Simulation summary

bismuth sulphide [P-3m1, #164] | hybrid DFT (HSE06) | theoretical E_gap: 1.4 eV [experiment: Bi2S3 (Pnma): band gap 1.3 eV (direct)]
NaLiPdTe2 [Cmc2_1, #36] | DFT (r2SCAN) | theoretical E_gap: 0.6 eV